BaRh2Zn [R3m, no. 160] by PBEsol -> N(E) within ~0.2 eV of E_F 0.998 states/eV per atom, mean magnitude of the group velocity on the Fermi surface 2.002 10⁵ m/s, Hill shear modulus 25.71 GPa, E_VRH 69.28 GPa, single-crystal elastic constant C11 191.2 GPa, single-crystal elastic constant C12 88.23 GPa
Zr6PdSe2, (10-10) slab, ~13 Å thick, indexed on the ordered crystal's axes, outermost Zr replaced by Hf by PBEsol -> N(E) within ~0.2 eV of E_F 0.941 states/eV per atom
(100) La2Ni2In surface [P4/mbm, no. 127], 11.3-Å-thick slab by r2SCAN -> N(E) within ~0.2 eV of E_F 0.766 states/eV per atom
(10-11) Ag2CuAl2 surface [R-3m, no. 166], 7.4-Å-thick slab by PBEsol -> N(E) within ~0.2 eV of E_F 0.359 states/eV per atom
TiRh3 [Pm-3m], (111) surface, 13.2 Å film by LDA -> N(E) within ~0.2 eV of E_F 1.050 states/eV per atom
Ag9Cu [P4/m, no. 83] by HISS -> N(E) within ~0.2 eV of E_F 0.229 states/eV per atom
Au5Ag6Zn [Immm], (001) surface, 6.0 Å film by r2SCAN+D4 (remark: doubtful) -> N(E) within ~0.2 eV of E_F 0.306 states/eV per atom
Ti2Sn, (10-10) slab, t ≈ 8 Å, outermost Sn atoms replaced with Pb by LDA (VWN) -> N(E) within ~0.2 eV of E_F 1.214 states/eV per atom
(010) SrAg2GaSn surface [Imm2, no. 44], 6.7-Å-thick slab by r2SCAN (remark: doubtful) -> N(E) within ~0.2 eV of E_F 0.410 states/eV per atom
(0001) Ca3WN3 surface [P6_3/m, no. 176], 10.0-Å-thick slab by LDA -> N(E) within ~0.2 eV of E_F 0.438 states/eV per atom
YCoAl2, (001) film, about 14 Å thick, with Ga for the outermost Al by BEEF-vdW -> N(E) within ~0.2 eV of E_F 0.663 states/eV per atom
Mg4Au3As [R-3m, no. 166] by r2SCAN-L -> N(E) within ~0.2 eV of E_F 0.298 states/eV per atom